Calculated properties

At the DFT (PBEsol) level, AgAlSiS4 (I-4) shows a single-crystal elastic constant C13 of 35.78 GPa, a single-crystal elastic constant C33 of 62.20 GPa, a single-crystal elastic constant C44 of 32.81 GPa, a Poisson's ratio from the Hill-averaged bulk and shear moduli of 0.266, a polycrystalline longitudinal sound velocity of 4.695 km/s and a polycrystalline shear wave velocity of 2.651 km/s. At the HISS level, trigonal ScPbIO6 (P312) shows a single-crystal elastic constant C13 of 57.43 GPa, a single-crystal elastic constant C33 of 106.3 GPa, a single-crystal elastic constant C44 of 37.63 GPa, a Poisson's ratio from the Hill-averaged bulk and shear moduli of 0.320, a polycrystalline longitudinal sound velocity of 5.059 km/s and a polycrystalline shear wave velocity of 2.602 km/s. At the DFT (PBEsol) level, tetragonal Na2ZnSnS4 (I-42m) shows a single-crystal elastic constant C13 of 29.48 GPa, a single-crystal elastic constant C33 of 68.67 GPa, a single-crystal elastic constant C44 of 2.81 GPa and a Poisson's ratio from the Hill-averaged bulk and shear moduli of 0.408. According to HSE06 hybrid DFT, tetragonal Ir2MgAl (P4/mmm) has a single-crystal elastic constant C13 of 122.3 GPa, a single-crystal elastic constant C33 of 315.4 GPa, a single-crystal elastic constant C44 of 129.8 GPa, a Poisson's ratio from the Hill-averaged bulk and shear moduli of 0.246, a polycrystalline longitudinal sound velocity of 5.276 km/s and a polycrystalline shear wave velocity of 3.064 km/s. According to DFT (PBEsol), tetragonal Na2ZnSiSe4 (I-42m) has a single-crystal elastic constant C13 of 13.23 GPa, a single-crystal elastic constant C33 of 95.93 GPa, a single-crystal elastic constant C44 of 14.61 GPa and a Poisson's ratio from the Hill-averaged bulk and shear moduli of 0.291. According to DFT (PBEsol), tetragonal Zr2TiCu (P4/mmm) has a single-crystal elastic constant C13 of 102.2 GPa, a single-crystal elastic constant C33 of 153.6 GPa, a single-crystal elastic constant C44 of 67.83 GPa, an orientationally averaged unscreened plasma frequency of 3.723 eV, an ωp (basal plane) of 4.066 eV and a c-axis unscreened plasma energy of 2.919 eV. At the DFT (PBEsol) level, tetragonal HfTiNbZn (P4mm) shows a single-crystal elastic constant C13 of 100.4 GPa, a single-crystal elastic constant C33 of 144.7 GPa, a single-crystal elastic constant C44 of 60.54 GPa, an orientationally averaged unscreened plasma frequency of 4.798 eV, an ωp (basal plane) of 5.305 eV and a c-axis unscreened plasma energy of 3.573 eV. According to DFT (PBEsol), tetragonal NaBeP (P4/nmm) has a single-crystal elastic constant C13 of 25.37 GPa, a single-crystal elastic constant C33 of 74.70 GPa, a single-crystal elastic constant C44 of 36.29 GPa, a Poisson's ratio from the Hill-averaged bulk and shear moduli of 0.211, a polycrystalline longitudinal sound velocity of 6.816 km/s and a polycrystalline shear wave velocity of 4.124 km/s. According to DFT (PBEsol), tetragonal AgCu (P4/mmm) has a single-crystal elastic constant C13 of 124.0 GPa, a single-crystal elastic constant C33 of 156.8 GPa, a single-crystal elastic constant C44 of 68.06 GPa, a Poisson's ratio from the Hill-averaged bulk and shear moduli of 0.358, a polycrystalline longitudinal sound velocity of 4.410 km/s and a polycrystalline shear wave velocity of 2.073 km/s. At the DFT (PBEsol) level, rhombohedral Sc2N (R-3m) shows a single-crystal elastic constant C13 of 34.71 GPa, a single-crystal elastic constant C33 of 194.9 GPa, a single-crystal elastic constant C44 of 32.55 GPa, an orientationally averaged unscreened plasma frequency of 3.614 eV, an ωp (basal plane) of 4.196 eV and a c-axis unscreened plasma energy of 1.993 eV. At the HSE06 hybrid DFT level, tetragonal Rh2ZnGa (P4/mmm) shows a single-crystal elastic constant C13 of 145.1 GPa, a single-crystal elastic constant C33 of 298.4 GPa, a single-crystal elastic constant C44 of 106.6 GPa, a Poisson's ratio from the Hill-averaged bulk and shear moduli of 0.294, a polycrystalline longitudinal sound velocity of 5.572 km/s and a polycrystalline shear wave velocity of 3.009 km/s. At the DFT (PBEsol) level, Ca2PI (R3m) shows a single-crystal elastic constant C13 of 15.41 GPa, a single-crystal elastic constant C33 of 65.73 GPa, a single-crystal elastic constant C44 of 6.90 GPa, a Poisson's ratio from the Hill-averaged bulk and shear moduli of 0.313, a polycrystalline longitudinal sound velocity of 4.006 km/s and a polycrystalline shear wave velocity of 2.090 km/s. According to DFT (PBEsol), trigonal Li2SrPbAs2 (P-3m1) has a single-crystal elastic constant C13 of 33.38 GPa, a single-crystal elastic constant C33 of 56.37 GPa, a single-crystal elastic constant C44 of 37.50 GPa, a 50th-percentile optical transition energy of 2.029 eV, a Poisson's ratio from the Hill-averaged bulk and shear moduli of 0.222 and a polycrystalline longitudinal sound velocity of 3.893 km/s. According to DFT (PBEsol), tetragonal TiCu2Ga (P4/mmm) has a single-crystal elastic constant C13 of 126.2 GPa, a single-crystal elastic constant C33 of 166.2 GPa, a single-crystal elastic constant C44 of 78.15 GPa, an orientationally averaged unscreened plasma frequency of 4.995 eV, an ωp (basal plane) of 4.272 eV and a c-axis unscreened plasma energy of 6.192 eV. At the WC level, rhombohedral LuGaSe2 (R-3m) shows a single-crystal elastic constant C13 of 27.81 GPa, a single-crystal elastic constant C33 of 77.94 GPa, a single-crystal elastic constant C44 of 35.20 GPa, a Poisson's ratio from the Hill-averaged bulk and shear moduli of 0.225, a polycrystalline longitudinal sound velocity of 3.542 km/s and a polycrystalline shear wave velocity of 2.110 km/s. According to DFT (PBEsol), MgTl2SiSe4 (I-42m) has a single-crystal elastic constant C13 of 18.54 GPa, a single-crystal elastic constant C33 of 79.95 GPa, a single-crystal elastic constant C44 of 11.02 GPa, a Poisson's ratio from the Hill-averaged bulk and shear moduli of 0.316, a polycrystalline longitudinal sound velocity of 2.786 km/s and a polycrystalline shear wave velocity of 1.446 km/s.